Calculated properties

Q: What does rev-vdW-DF2 give for the Ru(101̄5)-mediated dissociation RuO(Me-amd)_ad → Ru(Me-amd)_ad + O_ad (Me-amd: N,N'-dimethylacetamidinate)?
A: The Ru-O distance in the transition state (breaking bond) is 3.12 Å, the magnitude of the transition state's imaginary frequency (rigid slab) is 140 cm-1, the net Bader charge on the adsorbate in the transition state is -1.25 e and the zero-point correction to the forward barrier is -0.03 eV.